{"compound": "cubic CuBe", "space_group": "P213", "method": "anisotropic Eliashberg theory in PBEsol", "Tc obtained by solving the anisotropic Eliashberg equations [K]": 5.4}
{"compound": "CaNb2CN2", "space_group": "P63/mmc", "method": "anisotropic Eliashberg theory in PBEsol", "Tc obtained by solving the anisotropic Eliashberg equations [K]": 3.0}
{"compound": "tetragonal Ca2YTe3", "space_group": "P4/nmm", "method": "anisotropic Eliashberg theory in PBEsol", "Tc obtained by solving the anisotropic Eliashberg equations [K]": 1.5}
{"compound": "rhombohedral VB3", "space_group": "R-3m", "method": "anisotropic Eliashberg theory in PBEsol", "Tc obtained by solving the anisotropic Eliashberg equations [K]": 0.1}
{"compound": "tetragonal Nb2MoSe", "space_group": "P4/nmm", "method": "anisotropic Eliashberg theory in PBEsol", "Tc obtained by solving the anisotropic Eliashberg equations [K]": 8.0}
{"compound": "tetragonal Nb2ReB2", "space_group": "P4/mbm", "method": "anisotropic Eliashberg theory in PBEsol", "Tc obtained by solving the anisotropic Eliashberg equations [K]": 0.6}
{"compound": "hexagonal Nb5MoB12", "space_group": "P6/mmm", "method": "anisotropic Eliashberg theory in PBEsol", "Tc obtained by solving the anisotropic Eliashberg equations [K]": 17.8}
{"compound": "rhombohedral SrPd2Ge", "space_group": "R-3m", "method": "anisotropic Eliashberg theory in PBEsol", "Tc obtained by solving the anisotropic Eliashberg equations [K]": 0.9}